First-principles data

formula  symmetry  measured  method  result
MgNiGe2O6  C2/c  -  r2SCAN+U  crystal density 4.98 g/cc; energy relative to competing phases 13 meV/atom
ordered Sn0.5Ge0.5O2  Cmmm  -  r2SCAN+rVV10  crystal density 6.65 g/cc; energy relative to competing phases 50 meV/atom; cohesive energy 4.99 eV atom⁻¹
KClO4  Pnma  density 2.52 g/cm³ (rhombic, 283 K)  r2SCAN+rVV10  crystal density 2.68 g/cc; energy relative to competing phases 5 meV/atom; cohesive energy 3.07 eV atom⁻¹
dibarium nitride  R-3m  -  r2SCAN meta-GGA  crystal density 4.49 g/cc; energy relative to competing phases -17 meV/atom; cohesive energy 3.54 eV atom⁻¹; electronic density of states at the Fermi level N(E_F) 0.59 per eV per atom
CeCo2GeC  Cmcm  -  r2SCAN meta-GGA  crystal density 8.11 g/cc; energy relative to competing phases 33 meV/atom; cohesive energy 5.35 eV atom⁻¹; electronic density of states at the Fermi level N(E_F) 0.72 per eV per atom
VSi7As8S8  P1  -  r2SCAN+rVV10  crystal density 3.30 g/cc; energy relative to competing phases 142 meV/atom; cohesive energy 4.00 eV atom⁻¹
CaZr2Rh3  P4/mmm  -  r2SCAN meta-GGA  crystal density 7.84 g/cc; energy relative to competing phases 1 meV/atom; cohesive energy 5.74 eV atom⁻¹; electronic density of states at the Fermi level N(E_F) 0.52 per eV per atom
Fe3CoAl4  P4/mmm  -  DFT (PBEsol)  crystal density 6.07 g/cc; energy relative to competing phases 1 meV/atom; electronic density of states at the Fermi level N(E_F) 0.85 per eV per atom
CaRuSi  P4/nmm  -  r2SCAN meta-GGA  crystal density 4.68 g/cc; energy relative to competing phases -66 meV/atom; cohesive energy 5.07 eV atom⁻¹; electronic density of states at the Fermi level N(E_F) 0.32 per eV per atom
Ba2ScIrO6  Fm-3m  -  r2SCAN meta-GGA  crystal density 7.47 g/cc; energy relative to competing phases -76 meV/atom; cohesive energy 5.87 eV atom⁻¹; electronic density of states at the Fermi level N(E_F) 0.28 per eV per atom
Sc4SnTe4  C2/m  -  r2SCAN+rVV10  crystal density 5.37 g/cc; energy relative to competing phases 24 meV/atom; cohesive energy 4.64 eV atom⁻¹; electronic density of states at the Fermi level N(E_F) 0.13 per eV per atom
Ca4HgSe5  R3m  -  r2SCAN+rVV10  crystal density 3.73 g/cc; energy relative to competing phases 303 meV/atom; cohesive energy 3.93 eV atom⁻¹
lanthanum digermanide  Cmcm  LaGe2 (α-ThSi2 type, I41/amd): density 7.059 g/cm³ (pycnometric)  r2SCAN meta-GGA  crystal density 6.30 g/cc; cohesive energy 4.54 eV atom⁻¹; electronic density of states at the Fermi level N(E_F) 0.497 per eV per atom
Zr3SnN2  P63/mmc  -  r2SCAN meta-GGA  crystal density 7.54 g/cc; cohesive energy 6.44 eV atom⁻¹; electronic density of states at the Fermi level N(E_F) 0.287 per eV per atom
YTiSbO6  P312  -  r2SCAN meta-GGA  crystal density 5.23 g/cc; energy relative to competing phases 20 meV/atom; cohesive energy 6.00 eV atom⁻¹
NiOsSb4  P2/m  -  r2SCAN+rVV10  crystal density 9.52 g/cc; energy relative to competing phases 42 meV/atom; cohesive energy 4.21 eV atom⁻¹; electronic density of states at the Fermi level N(E_F) 0.21 per eV per atom
Y5Sb4Se  Immm  -  r2SCAN+rVV10  crystal density 5.91 g/cc; energy relative to competing phases 4 meV/atom; cohesive energy 5.11 eV atom⁻¹; electronic density of states at the Fermi level N(E_F) 0.22 per eV per atom
NbH  Cccm  NbH (phase not stated): density 7.6 g/cm³  r2SCAN meta-GGA  crystal density 7.51 g/cc; energy relative to competing phases -17 meV/atom; cohesive energy 4.66 eV atom⁻¹; electronic density of states at the Fermi level N(E_F) 0.25 per eV per atom
RuZn8Si7Sb16  I-4  -  HSEsol  crystal density 5.38 g/cc; energy relative to competing phases 149 meV/atom
G-phase Zr6Ni16Si7  -  -  r2SCAN meta-GGA  crystal density 7.57 g/cc; energy relative to competing phases -89 meV/atom; cohesive energy 5.66 eV atom⁻¹; electronic density of states at the Fermi level N(E_F) 0.56 per eV per atom
Ba4AlSi3  Pmm2  -  revTPSS  crystal density 4.21 g/cc; electronic density of states at the Fermi level N(E_F) 0.57 per eV per atom
Cu2ZnSiSeS3  P1  -  r2SCAN meta-GGA  crystal density 4.40 g/cc; energy relative to competing phases 5 meV/atom; cohesive energy 3.79 eV atom⁻¹
Cu15TiMo8O32  P1  -  r2SCAN meta-GGA  crystal density 4.96 g/cc; energy relative to competing phases 98 meV/atom; cohesive energy 4.99 eV atom⁻¹
ScTe2  Immm  -  r2SCAN+rVV10  crystal density 6.13 g/cc; energy relative to competing phases 57 meV/atom; cohesive energy 4.19 eV atom⁻¹; electronic density of states at the Fermi level N(E_F) 0.28 per eV per atom